Computed values

6-layer stack of BN in Ab Bc Ab Ca Ab Bc stacking, sites lettered from the bottom, anions in capitals by r²SCAN+rVV10 => fixed lattice constant (a = a_monolayer) 2.498 Å, ΔV (top vacuum − bottom vacuum) 114.6 mV, P_2D (out of plane, positive upward) 1.015 pC/m